Calculated properties

Crystal	Symmetry	Method	Shear modulus G [GPa]	E [GPa]	observed
MgRu6Si5	#71	r2SCAN	124	319	-
aluminum nitride (AlN)	#216	r²SCAN+rVV10	132	327	AlN (P63mc): shear modulus = 126 GPa (ceramic, hot-pressed), Young's modulus = 345 GPa (bulk value)
Co3ZnC	#221	r2SCAN	109	279	-
LiCuMn3Se4	P-43m	r2SCAN	14	38	-
MgFeCo2	#160	r2SCAN	56	147	-
Mn5Fe2S8	I4/mmm	r2SCAN	40	103	-
B2PS	P-3m1	r²SCAN+rVV10	60	143	-
CuCd2O3	#14	r²SCAN+U	50	135	-
ordered W4.75Mo0.25Si	#99	r2SCAN	167.9	424	-
Na5RuO4	C2/m	r2SCAN	28	73	-
Ga2GeO5	#58	r2SCAN	63	163	-
Fe6Si2B	#189	r2SCAN	105	270	-